At the transition-state theory on RPBE//r2SCAN+rVV10 level, the reaction Ge-H* + TiCl4 → Ge-TiCl3* + HCl (ligand exchange on a hydrogen-ended surface) on Ge(111):H with one H bonded to each outermost Ge (surface cell area 1.25 nm²) (remark: not checked against measurements) shows a lg(r/s⁻¹) per free surface site, gas → TS, 1 Torr, 100 °C of -28.6, a lg(r/s⁻¹) per free surface site, gas → TS, 1 Torr, 200 °C of -22.2, a lg(r/s⁻¹) per free surface site, gas → TS, 1 Torr, 300 °C of -18.0 and a lg(r/s⁻¹) per free surface site, gas → TS, 1 Torr, 400 °C of -15.0.
According to transition-state theory on RPBE//r2SCAN+rVV10, the reaction O-AlEt2* + H → O-AlEt* + C2H6 (ligand's removal by a hydrogen atom; following O-H* + AlEt3 → O-AlEt2* + C2H6; the grafted Al is bonded to one O and one OH of the surface) on α-cristobalite SiO<sub>2</sub>(101) surface with 4.9 single silanol groups/nm² (1.63 nm² surface cell) (remark: not checked against measurements) has a log_10 r for barrier crossing from the gas phase (r in s⁻¹ per unoccupied site, p = 1 Torr, T = 100 °C) of -5.1, a log_10 r for barrier crossing from the gas phase (r in s⁻¹ per unoccupied site, p = 1 Torr, T = 200 °C) of -2.8, a log_10 r for barrier crossing from the gas phase (r in s⁻¹ per unoccupied site, p = 1 Torr, T = 300 °C) of -1.3 and a log_10 r for barrier crossing from the gas phase (r in s⁻¹ per unoccupied site, p = 1 Torr, T = 400 °C) of -0.2.
At the transition-state theory on RPBE//r2SCAN+rVV10 level, the etch step (*Si)2(*SiH)Si• + Cl2(g) → (*Si)2(*SiH)SiCl + Cl(g) (the dangling bond taking Cl from Cl2) on Si(100)-(2×1), with one H on each dimer atom (1.18 nm² cell) (remark: r2SCAN+rVV10 missed its lab check on barriers; semilocal DFT tends to lower or remove radicals' barriers; without the halogen atom's spin-orbit coupling) shows a common logarithm of the rate in s⁻¹ per empty site for crossing the barrier from the gas at 1 Torr and 25 °C of -2.2, a common logarithm of the rate in s⁻¹ per empty site for crossing the barrier from the gas at 1 Torr and 250 °C of -0.1 and a common logarithm of the rate in s⁻¹ per empty site for crossing the barrier from the gas at 1 Torr and 600 °C of 1.2.
According to transition-state theory on HSE06-D3(BJ)//r2SCAN+rVV10 with a ωB97M-V cluster correction, the etch step (*N)2(*NH)SiH + HCl(g) → (*N)2(*NH)SiCl + H2(g) (HCl replacing H) on β-Si<sub>3</sub>N<sub>4</sub>(0001) with 6.0 NH and 6.0 Si-H per nm² (1.50 nm² supercell) (remark: r2SCAN+rVV10 missed its lab check on barriers) has a common logarithm of the rate in s⁻¹ per empty site for crossing the barrier from the gas at 1 Torr and 25 °C of -19.6, a common logarithm of the rate in s⁻¹ per empty site for crossing the barrier from the gas at 1 Torr and 250 °C of -10.0, a common logarithm of the rate in s⁻¹ per empty site for crossing the barrier from the gas at 1 Torr and 600 °C of -4.8, a log10 of the forward rate constant (s⁻¹) at 25 °C, starting from the adsorbed reactant of -14.1, a log10 of the forward rate constant (s⁻¹) at 250 °C, starting from the adsorbed reactant of -2.8 and a log10 of the forward rate constant (s⁻¹) at 600 °C, starting from the adsorbed reactant of 3.3.
According to transition-state theory on rev-vdW-DF2//r2SCAN+rVV10, the etch step F2(g) → F (on a further Ge) + F (on a further Si), with the surface's Si-Ge and Ge-F parted, and Ge-F formed (the first reaction of F2 near the Si-Si back bond of (*Si)SiF3; once the site has reacted with 2 F2) on Si<sub>0.5</sub>Ge<sub>0.5</sub>(100)-(2×1) with one F per dimer atom (near the site: one Si atom starts bonded to Si at 2.34, Si at 2.36, Si at 2.38, Ge at 2.40 Å, 1.22 nm² cell) (remark: r2SCAN+rVV10 missed its lab check on barriers; another bond may react more easily; one random arrangement of the alloy; the saddle may be that of another motion) has a log10 of the pseudo-first-order rate constant in s⁻¹ per free site, from the gas at 1 Torr and 25 °C of 3.8, a log10 of the pseudo-first-order rate constant in s⁻¹ per free site, from the gas at 1 Torr and 250 °C of 3.6, a log10 of the pseudo-first-order rate constant in s⁻¹ per free site, from the gas at 1 Torr and 600 °C of 3.6 and a base-10 logarithm of the forward rate constant in s⁻¹ at 25 °C, with the adsorbed state as the initial state of 11.6.